Computed values

C$_{30}$H$_{30}$N$_4$O$_8$ in #2 by r2SCAN+rVV10 -> nearest neighbours (H–O) 0.99 Å, nearest neighbours (C–H) 1.08 Å, nearest neighbours (C–O) 1.23 Å, nearest neighbours (C–N) 1.33 Å, nearest neighbours (C–C) 1.37 Å
ScFe5Al7 in Imm2 by r2SCAN -> nearest neighbours (Fe–Al) 2.47 Å, nearest neighbours (Fe–Fe) 2.47 Å, nearest neighbours (Sc–Al) 2.84 Å